Calculated properties

| crystal | symmetry | system | method | result |
|---|---|---|---|---|
| wurtzite BeO | - | -1.5% (0001) biaxial strain | Tersoff (force field) | E_strained − E_unstrained 5.858 meV atom⁻¹; average in-plane stress (tensile positive) -8.656 GPa |
| hexagonal diamond Si | - | +1.5% shear, axes [11̄00] and [112̄0] | RPBE | E_strained − E_unstrained 0.963 meV atom⁻¹; tangential stress 0.992 GPa |
| ordered In₀.₅Ga₀.₅N | P4̄m2 | +2.4% uniaxial strain parallel to [001] | GFN1-xTB (tight binding) | E_strained − E_unstrained 1.822 meV atom⁻¹; uniaxial stress (+ tensile, − compressive) 1.673 GPa |
| 2H-MoSSe | P63mc | +2% biaxial strain in the (0001) plane | PET-MAD-S 1.6+D3(BJ) (machine-learned potential) | E_strained − E_unstrained 10.04 meV atom⁻¹; average in-plane stress (tensile positive) 4.000 GPa |
| K₂Te | Fm3̄m | -1% (001) biaxial strain | PBE | E_strained − E_unstrained 0.756 meV atom⁻¹; average in-plane stress (tensile positive) -0.268 GPa |
| NiSi₃P₄ | I4̄2m | -1% (001) biaxial strain | r²SCAN | E_strained − E_unstrained 2.200 meV atom⁻¹; average in-plane stress (tensile positive) -2.013 GPa |
| marcasite-type FeSe₂ | Pnnm | -1.2% (100) biaxial strain | PET-MAD-S 1.6 (machine-learned potential) | E_strained − E_unstrained 3.456 meV atom⁻¹; average in-plane stress (tensile positive) -2.937 GPa |
| tetragonal PtS | - | +3% uniaxial strain parallel to [001] | r²SCAN | E_strained − E_unstrained 10.37 meV atom⁻¹; uniaxial stress (+ tensile, − compressive) 6.004 GPa |
| ordered Sn₀.₂₅Si₀.₇₅ | P4̄m2 | -0.75% (001) biaxial strain | PBE | E_strained − E_unstrained 1.135 meV atom⁻¹; average in-plane stress (tensile positive) -0.971 GPa |
| rock-salt MgS | Fm3̄m | under uniaxial strain of +3% in the [110] direction, other dimensions fixed | PBE | E_strained − E_unstrained 6.736 meV atom⁻¹; uniaxial stress (+ tensile, − compressive) 3.955 GPa |
| wurtzite SiC | - | -0.75% (101̄0) biaxial strain | PBEsol | E_strained − E_unstrained 2.070 meV atom⁻¹; average in-plane stress (tensile positive) -4.248 GPa |
| CaF2 | Fm-3m | -1.5% biaxial strain in the (001) plane, other dimensions held | PET-OMat-S (machine-learned potential) | E_strained − E_unstrained 3.967 meV atom⁻¹; average in-plane stress (tensile positive) -3.114 GPa |
| Pd | - | +2.25% (001) biaxial strain | MEAM (force field) | E_strained − E_unstrained 5.828 meV atom⁻¹; average in-plane stress (tensile positive) 2.650 GPa |
| ordered Si₀.₅Sn₀.₅ | P6₃mc | (0001) plane strained biaxially by +2.25%, remaining dimensions unchanged | r²SCAN | E_strained − E_unstrained 13.31 meV atom⁻¹; average in-plane stress (tensile positive) 3.321 GPa |
| CaO | - | +3.6% (001) biaxial strain | rigid-ion Morse (force field) | E_strained − E_unstrained 27.71 meV atom⁻¹; average in-plane stress (tensile positive) 8.102 GPa |
| Ga-I | - | -1% uniaxial strain parallel to [100] | PET-OMAD-S (machine-learned potential) | E_strained − E_unstrained 0.259 meV atom⁻¹; uniaxial stress (+ tensile, − compressive) -0.425 GPa |
| ZnTe | - | (001) plane strained biaxially by +1%, remaining dimensions unchanged | PET-OMAD-S (machine-learned potential) | E_strained − E_unstrained 1.841 meV atom⁻¹; average in-plane stress (tensile positive) 1.029 GPa |
| tetragonal LaC₂ | - | +2% uniaxial strain parallel to [110] | MACE-MPA-0 (machine-learned potential) | E_strained − E_unstrained 3.124 meV atom⁻¹; uniaxial stress (+ tensile, − compressive) 2.833 GPa |
| beta-BaCu₂S₂ | - | (001) plane strained biaxially by +3%, remaining dimensions unchanged | PET-MAD-S 1.6 (machine-learned potential) | E_strained − E_unstrained 16.22 meV atom⁻¹; average in-plane stress (tensile positive) 4.204 GPa |
| brucite (MgH₂O₂) | - | +0.5% uniaxial strain parallel to [112̄0] | PBE+rVV10L | E_strained − E_unstrained 0.040 meV atom⁻¹; uniaxial stress (+ tensile, − compressive) 0.733 GPa |
| 3R-AgInO₂ | - | +1.5% (0001) biaxial strain | CHGNet 0.3.0 (machine-learned potential) | E_strained − E_unstrained 3.406 meV atom⁻¹; average in-plane stress (tensile positive) 2.189 GPa |
| ordered Sc₀.₅In₀.₅N | P4/mmm | +3.6% shear, axes [001] and [110] | r²SCAN | E_strained − E_unstrained 6.955 meV atom⁻¹; tangential stress 5.078 GPa |
| KF | Fm-3m | +1% biaxial strain in the (001) plane | PBEsol+D3(BJ) | E_strained − E_unstrained 1.086 meV atom⁻¹; average in-plane stress (tensile positive) 0.923 GPa |
| wurtzite AlN | P63mc | -3% uniaxial strain along [1-100] | PET-MAD-S 1.6 (machine-learned potential) | E_strained − E_unstrained 9.603 meV atom⁻¹; uniaxial stress (+ tensile, − compressive) -9.889 GPa |